DFT results

Ti$_{3}$Bi$_{4}$O$_{12}$ [Cc]; r²SCAN; elastic constant (C44): 36.2 GPa; elastic constant (C55): 65.9 GPa; elastic constant (C66): 52.5 GPa; elastic constant (C15): 8.3 GPa; elastic constant (C25): 7.0 GPa; elastic constant (C35): 6.5 GPa
Mo$_{2}$ZnO$_{7}$ [P2$_{1}$]; r²SCAN; elastic constant (C46): 0.5 GPa
MnLaSbO$_{6}$ [P312]; r²SCAN+U and HSE06; elastic constant (C11): 272 GPa; elastic constant (C12): 129 GPa; elastic constant (C13): 99.3 GPa; elastic constant (C33): 189 GPa; elastic constant (C44): 59.8 GPa; elastic constant (C15): 25.4 GPa
Au$_{2}$BaSiS$_{4}$ [I222]; r²SCAN+rVV10 and r²SCAN; elastic constant (C44): 5.4 GPa; elastic constant (C55): 14.2 GPa; elastic constant (C66): 18.9 GPa
LiO3 [Imm2]; r²SCAN and HSE06; elastic constant (C44): 20.3 GPa; elastic constant (C55): 22.6 GPa; elastic constant (C66): 20.3 GPa
SnGeVO$_{6}$ [P4$_{2}$nm]; r²SCAN+U and HSE06; elastic constant (C11): 318 GPa; elastic constant (C12): 195 GPa; elastic constant (C13): 170 GPa; elastic constant (C33): 487 GPa; elastic constant (C44): 130 GPa; elastic constant (C66): 235 GPa
BeCdSe$_{2}$ [Cm]; r²SCAN; elastic constant (C11): 112 GPa; elastic constant (C12): 30.4 GPa; elastic constant (C13): 45.9 GPa; elastic constant (C22): 98.8 GPa; elastic constant (C23): 46.5 GPa; elastic constant (C33): 112 GPa
AlInMnTe$_{4}$ [I$\bar{4}$]; r²SCAN+rVV10 and PBEsol+U; elastic constant (C11): 41.9 GPa; elastic constant (C12): 19.2 GPa; elastic constant (C13): 26.3 GPa; elastic constant (C33): 44.8 GPa; elastic constant (C44): 22.8 GPa; elastic constant (C66): 17.9 GPa
PtZnTeO$_{6}$ [P4$_{2}$nm]; r²SCAN; elastic constant (C11): 245 GPa; elastic constant (C12): 202 GPa; elastic constant (C13): 143 GPa; elastic constant (C33): 447 GPa; elastic constant (C44): 92.8 GPa; elastic constant (C66): 185 GPa
AgC12N2H8Cl [C2]; r²SCAN+rVV10 and r²SCAN; elastic constant (C11): 37.0 GPa; elastic constant (C12): 10.1 GPa; elastic constant (C13): 12.3 GPa; elastic constant (C22): 34.2 GPa; elastic constant (C23): 16.2 GPa; elastic constant (C33): 22.9 GPa
ordered Sr$_{0.5}$Ca$_{1.5}$CuO$_{3}$ [Cm]; r²SCAN and HSE06; elastic constant (C11): 244 GPa; elastic constant (C12): 108 GPa; elastic constant (C13): 62.0 GPa; elastic constant (C22): 259 GPa; elastic constant (C23): 48.6 GPa; elastic constant (C33): 179 GPa
GaAuS$_{2}$ [Cc]; r²SCAN; elastic constant (C46): 4.9 GPa
ordered MgTe$_{0.75}$Se$_{0.25}$ [R3m]; r²SCAN+rVV10 and r²SCAN; elastic constant (C11): 63.4 GPa; elastic constant (C12): 31.0 GPa; elastic constant (C13): 27.6 GPa; elastic constant (C33): 69.0 GPa; elastic constant (C44): 11.8 GPa; elastic constant (C14): 5.5 GPa
Cr$_{2}$Mg$_{3}$O$_{8}$ [C222$_{1}$]; r²SCAN+U and HSE06; elastic constant (C11): 203 GPa; elastic constant (C12): 71.3 GPa; elastic constant (C13): 73.9 GPa; elastic constant (C22): 228 GPa; elastic constant (C23): 80.8 GPa; elastic constant (C33): 205 GPa
VTiSc$_{2}$O$_{6}$ [R3]; r²SCAN+U and HSE06; elastic constant (C11): 319 GPa; elastic constant (C12): 158 GPa; elastic constant (C13): 124 GPa; elastic constant (C33): 262 GPa; elastic constant (C44): 95.8 GPa; elastic constant (C14): -1.1 GPa
HgZnS2 [Pmc21]; r²SCAN; elastic constant (C44): 20.0 GPa; elastic constant (C55): 19.3 GPa; elastic constant (C66): 20.1 GPa
SrAl2O4 [C2]; r²SCAN; elastic constant (C11): 147 GPa; elastic constant (C12): 74.6 GPa; elastic constant (C13): 52.2 GPa; elastic constant (C22): 136 GPa; elastic constant (C23): 44.8 GPa; elastic constant (C33): 150 GPa
Bi$_{3}$TeO$_{9}$B [P6$_{3}$]; r²SCAN; elastic constant (C11): 127 GPa; elastic constant (C12): 37.6 GPa; elastic constant (C13): 51.3 GPa; elastic constant (C33): 100 GPa; elastic constant (C44): 36.9 GPa
In2Se3 [Cc]; r²SCAN+rVV10 and r²SCAN; elastic constant (C46): -6.8 GPa
CdAg$_{2}$SiS$_{4}$ [I$\bar{4}$2m]; r²SCAN; elastic constant (C11): 80.0 GPa; elastic constant (C12): 58.2 GPa; elastic constant (C13): 55.2 GPa; elastic constant (C33): 80.5 GPa; elastic constant (C44): 19.5 GPa; elastic constant (C66): 25.2 GPa
Al$_{2}$SrTe$_{4}$ [I422]; r²SCAN+rVV10 and r²SCAN; elastic constant (C11): 40.6 GPa; elastic constant (C12): 21.5 GPa; elastic constant (C13): 17.0 GPa; elastic constant (C33): 78.0 GPa; elastic constant (C44): 21.7 GPa; elastic constant (C66): 18.1 GPa
Sr$_{2}$GeSe$_{2}$S$_{2}$ [Ama2]; r²SCAN+rVV10 and r²SCAN; elastic constant (C44): 21.8 GPa; elastic constant (C55): 24.5 GPa; elastic constant (C66): 21.3 GPa
Cd4Te3Se [P-43m]; r²SCAN+rVV10 and r²SCAN; elastic constant (C11): 55.9 GPa; elastic constant (C12): 40.0 GPa; elastic constant (C44): 19.5 GPa
AlInZnSe$_{4}$ [I$\bar{4}$]; r²SCAN+rVV10 and r²SCAN; elastic constant (C11): 63.4 GPa; elastic constant (C12): 38.6 GPa; elastic constant (C13): 32.2 GPa; elastic constant (C33): 62.1 GPa; elastic constant (C44): 32.2 GPa; elastic constant (C66): 39.0 GPa